Calculated properties

Crystal; Space group; Functional; Remark; Formation energy [eV per atom]
Cu₃Hf₂Pd; P4mm; AM05; doubtful: it includes the strain energy of another functional's geometry; -0.32